DFT results

| compound | space group | system | measured | method | remark | result |
|---|---|---|---|---|---|---|
| SnCu₂Ni₅ | I4/mmm | - | - | v2-sregTM | - | calculated Eg 0.00 eV |
| Y2CoReCSi2 | Cm | - | - | PET-OMat-S (machine-learned potential) | without LO-TO splitting | highest phonon wavenumber at q = 0 (without LO–TO splitting) 882 cm^-1 |
| Cu5Co7 | P3m1 | - | - | PBEsol | - | formation energy from the elements 0.08 eV atom⁻¹ |
| rhombohedral Bi₂Se₃ | - | uniaxially strained by +1.5% along [1-100] | unstrained Bi2Se3 (tetradymite, R-3m): band gap 0.27 eV (298 K) | rev-vdW-DF2 | doubtful: the gap is so narrow that the bands may be crossed or inverted | calculated Eg^dir 0.128 eV |
| MgHf2Pt4Zn | R-3m | +1.2% uniaxial strain along [0001] | - | MACE-MPA-0 (machine-learned potential) | - | E_strained − E_unstrained 1.131 meV per atom; uniaxial stress σ (positive in tension) 1.682 GPa |
| Mo₂W₅Nb | P4/mmm | - | - | PBEsol | - | DOS within ~0.4 eV of EF 0.463 states/eV per atom; Voigt–Reuss–Hill shear modulus 147.6 GPa; E_VRH 379.7 GPa; Γ-point frequency of the computational cell's topmost phonon branch 275.6 cm^-1; energy relative to the ordered I4/mmm structure 0.511 meV per atom; Poisson's ratio νH in the Hill approximation 0.286 |
| PbKGeO₃F | P-6m2 | - | - | r2SCAN0 | - | calculated Eg 4.96 eV |
| In₃PtPd | P2/m | - | - | PET-OMat-S (machine-learned potential) | - | volume 20.8 Å3/atom |